rVV10 run on Mo2 Se8 Ti1 W1 [Pmm2], neutral Moᵢ defect, supercell size: 24 atoms (remark: doubtful: the average over energy may be far from the value at the Fermi level itself, and can even change the other way) finished: electronic DOS in a window of about ±0.4 eV centered on the Fermi energy = 0.137 states/eV per atom
r2SCAN run on Rb3NaRu2O8 [P-3m1], neutral Ru vacancy, 42-atom cell finished: computed largest eigenvalue gap in the neighborhood of the Fermi level = 1.040 eV, computed occupied-unoccupied gap = 1.040 eV
HSE06 run on Ge2 Mg1 Ru2 [I4/mmm], Ag_Ru defect, 1 of 10 replaced (remark: doubtful: it includes the strain energy of another functional's geometry) finished: energy of substitution = 1.4 eV
optB88-vdW run on Ca3 Ge4 Ir4 [I-43m], neutral Ge_Ir defect, supercell size: 33 atoms finished: electronic DOS in a window of about ±0.4 eV centered on the Fermi energy = 0.291 states/eV per atom
PBEsol run on Ir1 Ru8 [C2/m] finished: electronic DOS in a window of about ±0.4 eV centered on the Fermi energy = 0.999 states/eV per atom
LDA run on N4 Ta1 Zr4(001) surface [I4/m], 9.2 Å slab finished: electronic DOS in a window of about ±0.2 eV centered on the Fermi energy = 0.381 states/eV per atom
r2SCAN run on Ge4 Hf1 Ni6 [P-6m2], Au_Ni defect (11-fold site), 1 of 18 replaced finished: a-axis lattice constant = 6.770 angstrom, unit-cell parameter c = 3.646 angstrom, average distance from the dopant site to its 11 nearest neighbors = 2.674 angstrom, relative change in volume per atom = 2.127 %
HISS run on Cs2Se [Fdd2], (010) surface, 9.6 Å film finished: electron affinity (EA) = 0.7 eV
PBEsol run on Pt4 Ta3 [I4/mmm] finished: electronic DOS in a window of about ±0.2 eV centered on the Fermi energy = 0.482 states/eV per atom, Voigt–Reuss–Hill shear modulus = 85.06 GPa, E_VRH = 230.4 GPa, single-crystal elastic constant C11 = 317.6 GPa, single-crystal elastic constant C12 = 278.4 GPa, single-crystal elastic constant C13 = 190.0 GPa
HSE06 run on ordered Mg₀.₅Zn₀.₅CN₂ [P2/m] finished: theoretical density = 3.252 g/cm^3, mean distance to the closest neighbouring atom = 1.464 angstrom, avg. distance from Mg to its 6 NNs = 2.194 angstrom, avg. distance from Zn to its 6 NNs = 2.197 angstrom
r2SCAN run on Mo1 Ni1 Ti4 [P4/mmm], neutral Vac_Ni defect, supercell size: 24 atoms finished: average outward displacement of the defect's nearest neighbors = -0.044 angstrom, maximum host-atom displacement Δr_max = 0.079 angstrom
PBEsol run on face-centered cubic Au, Li_Au defect, 1 of 27 replaced (remark: doubtful) finished: electronic DOS in a window of about ±0.4 eV centered on the Fermi energy = 0.281 states/eV per atom
rev-vdW-DF2 run on Ga1 In5 S3 Se3 [Cm], 2D sheet, 1 monolayer finished: directionally averaged hole effective mass (harmonic mean) = 2.819 m₀
r2SCAN run on C4 Nb1 Si3 [Pm], N_C defect (site 1 of 8), 1 of 16 replaced finished: energy of substitution = -1.6 eV
r2SCAN run on Au8 Sn1 Zn2(100) surface [C2/m], 14.1 Å slab finished: mean distance to the closest neighbouring atom = 2.653 angstrom, extent of the slab's atomic coordinates along the surface normal = 12.69 angstrom, shortest interatomic distance = 2.490 angstrom
BLYP run on ordered Sc₀.₄In₀.₂Al₀.₄N [Imm2], neutral In_Al defect (site 1 of 2), supercell size: 50 atoms finished: computed largest eigenvalue gap in the neighborhood of the Fermi level = 1.527 eV, computed occupied-unoccupied gap = 1.527 eV
MACE-MPA-0 (machine-learned potential) run on ordered In₀.₈Ga₀.₂P₀.₄As₀.₆ [C2], Hg_In defect (next to 3 As and 1 P), 1 of 12 replaced finished: energy of substitution = 0.8 eV
mBEEF run on Ag3 Au12 Cr1 [P4/mmm], Cd_Ag defect (site 2 of 2), 1 of 6 replaced finished: electronic DOS in a window of about ±0.4 eV centered on the Fermi energy = 0.320 states/eV per atom, spin polarization ratio near the Fermi energy = 5.79 %, total spin magnetic moment of the cell = 8.919 μB, highest spin moment of any atom = 3.935 μB
r2SCAN+rVV10 run on TiMn2Sb [Fm-3m] (remark: doubtful) finished: electronic DOS in a window of about ±0.4 eV centered on the Fermi energy = 0.388 states/eV per atom, spin polarization ratio near the Fermi energy = -33.76 %, highest spin moment of any atom = 3.424 μB
r2SCAN run on La2 Si1 Zn1 [P2₁/m] finished: shortest interatomic distance = 2.544 angstrom
HISS run on Zr2W2C3 [R-3m], Mo substituting for W, 1 in 8 finished: electronic DOS in a window of about ±0.4 eV centered on the Fermi energy = 0.232 states/eV per atom
PBEsol run on Mn1 V6 W1 [P4/mmm] finished: atomic volume = 13 Å³ per atom
PBEsol run on Mg1 Sc1 Y2(110) surface [P4mm], 7.4 Å slab finished: electronic DOS in a window of about ±0.2 eV centered on the Fermi energy = 1.963 states/eV per atom
vdW-DF run on TiWCu [P4/nmm] (remark: doubtful: it includes the strain energy of another functional's geometry) finished: E_form = -0.1 eV/atom